Simulation summary

orthorhombic O4 Pd1 Sr2 in #55 was studied in r²SCAN, where its Pugh's ductility index (B/G) equals 2.05, its v<sub>l</sub> equals 5.47 km s⁻¹, its transverse speed of sound equals 2.97 km s⁻¹, its average sound velocity equals 3.32 km s⁻¹, its Debye temperature θ<sub>D</sub> equals 408 K and its lower limit of lattice thermal conductivity equals 1.1 W m⁻¹ K⁻¹.

tetragonal Co3 Dy4 Ga16 in #123 was studied in r²SCAN, where its (ρλ)_max (worst transport axis) equals 101 ×10⁻¹⁶ Ω m².

hexagonal Ba3 Nb2 O9 Sr1 in #194 was studied in r2SCAN + spin-orbit coupling, where its spin splitting ΔE<sub>VB</sub> equals 0.00 meV, its VB spin-splitting coefficient α equals 0.00 eV Å, its conduction-electron spin splitting equals 0.00 meV and its spin-splitting coefficient α for conduction electrons equals 0.00 eV Å.

Within r²SCAN, Ta6CoRh5 in Immm is found to have a plasma energy ħω_p of 5.70 eV, a Fermi velocity v<sub>F</sub> (rms) of 5.16 ×10⁵ m/s, a figure of merit ρ<sub>0λ</sub> of 8.35 ×10⁻¹⁶ Ω m², a smallest principal plasma frequency of 4.94 eV, a max. plasma freq. of 6.13 eV and a ρλ product along the best axis of 7.22 ×10⁻¹⁶ Ω m².